Simulation summary

balanced reaction MoO2Cl2(g) + 3 CH3OH(g) ⟶ Mo(s) + 2 H2O(g) + 2 HCl(g) + 3 HCHO(g) by ωB97M(2) with measured sublimation enthalpies (remark: the same calculation in ωB97M-V missed its lab check) => enthalpy of reaction at 298 K 2.75 eV